[rigid-ion Morse (force field)] rutile O2Sn, (001)-plane biaxial strain: -1.6%: strain energy per atom = 8.044 meV atom⁻¹, mean in-plane stress (negative in compression) = -6.875 GPa
[MACE-MPA-0 (machine-learned potential)] Al8LaMn4 (I4/mmm, no. 139), (001)-plane biaxial strain: -2.25%: strain energy per atom = 11.96 meV atom⁻¹, mean in-plane stress (negative in compression) = -5.652 GPa
[GFN1-xTB (tight binding)] rutile O2Ti, +4.5% strain along the [110] axis, no transverse cell relaxation: strain energy per atom = 13.87 meV atom⁻¹, σ (uniaxial, tension positive) = 9.992 GPa
[PET-OMat-S (machine-learned potential)] Hg2SSe (P3m1), -2.25% biaxial strain in the (0001) plane: strain energy per atom = 6.921 meV atom⁻¹, mean in-plane stress (negative in compression) = -1.727 GPa
[r²SCAN] Au4BiIn7 (Amm2, no. 38), (100)-plane biaxial strain: +2.4% (remark: doubtful): strain energy per atom = 8.115 meV atom⁻¹
[PET-OMat-S (machine-learned potential)] Ba2LaO6Sb (R-3, no. 148), (0001)-plane biaxial strain: -1%: strain energy per atom = 1.922 meV atom⁻¹, mean in-plane stress (negative in compression) = -1.855 GPa
[PET-OMAD-S (machine-learned potential)] Mo2N5Si2V (R3m, no. 160), [0001] axis strained uniaxially by +1.5%: strain energy per atom = 2.720 meV atom⁻¹, σ (uniaxial, tension positive) = 6.918 GPa
[PET-OMat-S (machine-learned potential)] Hg5S2Se2Te (Imm2, no. 44), +4.5% [010]/[100] shear strain: strain energy per atom = 1.579 meV atom⁻¹, τ_shear = 0.359 GPa
[rigid-ion Morse (force field)] cubic perovskite O3SrTi, +1.5% strain along the [001] axis, no transverse cell relaxation: strain energy per atom = 2.049 meV atom⁻¹, σ (uniaxial, tension positive) = 3.537 GPa
[PET-OMAD-S (machine-learned potential)] K2NbO6Ta (R3m, no. 160), (0001)-plane biaxial strain: +1.5%: strain energy per atom = 5.244 meV atom⁻¹, mean in-plane stress (negative in compression) = 4.277 GPa
[GGA-PBE] O4WZn (P2/c, no. 13), (001)-plane biaxial strain: +0.5%: strain energy per atom = 0.256 meV atom⁻¹, mean in-plane stress (negative in compression) = 0.873 GPa
[MACE-MPA-0 (machine-learned potential)] Nb3Se8Ta (P2/m, no. 10), +1.5% strain along the [100] axis, no transverse cell relaxation: strain energy per atom = 0.685 meV atom⁻¹, σ (uniaxial, tension positive) = 0.572 GPa